DFT results

Within HSE, a nitrogen dangling bond with three Ga neighbours plus an added F atom, near the interface of Si3N4 grown on the polar faces of GaN (1.1 Å into the GaN from interface 2, the N face, (000-1), of GaN against Si3N4) (remark: one site in one model; a lower structure may be missing; the passivant doesn't stay bonded at the defect; the defect moves or rebonds away from this site; a nearby site is lower; a lower state of another sort isn't counted; its depth differs with its charge; this method missed its lab check) is found to have an energy of the 0/-1 transition level relative to the valence-band edge of GaN of 0.92 eV.